DFT results

Within SevenNet-l3i5 (machine-learned potential), orthorhombic Y₄RhTe₃ [Cmmm, orthorhombic] is found to have a min. optical phonon freq. at Γ (imag. as negative) of 15.66 cm⁻¹.
Within MACE-MPA-0 (machine-learned potential), Hf5Fe4Ge [P4/mmm] is found to have a min. optical phonon freq. at Γ (imag. as negative) of 30.75 cm⁻¹.
Within PBEsol, monoclinic Sr₂SiCN₄ [C2/m, monoclinic] (biaxially strained by -1.6% in the (001) plane) is found to have a min. optical phonon freq. at Γ (imag. as negative) of 98.27 cm⁻¹, an average high-frequency dielectric constant of 3.975 and a directionally averaged long-wavelength refractive index of 1.994.
Within SevenNet-0 (machine-learned potential), hexagonal U₂Ru₃Al [P6₃/mmc, hexagonal] (remark: doubtful: it relaxed to a cell whose proportions differ from the given one's by over 8%) is found to have a min. optical phonon freq. at Γ (imag. as negative) of -79.75 cm⁻¹.
Within MACE-MPA-0 (machine-learned potential), trigonal ordered AlP₀.₅As₀.₅ [P3m1, trigonal] is found to have a min. optical phonon freq. at Γ (imag. as negative) of 67.90 cm⁻¹.
Within HSEsol, hexagonal W₄AlGeC₂ [P6̄m2, hexagonal] is found to have a min. optical phonon freq. at Γ (imag. as negative) of 55.25 cm⁻¹.
Within PET-OMat-S (machine-learned potential), hexagonal MnMoP₂ [P6₃/mmc, hexagonal] is found to have a min. optical phonon freq. at Γ (imag. as negative) of 128.7 cm⁻¹.
Within rev-vdW-DF2, tetragonal NaHSe [P4/nmm, tetragonal] (remark: doubtful: two programs disagree under rev-vdW-DF2) is found to have a min. optical phonon freq. at Γ (imag. as negative) of -57.86 cm⁻¹.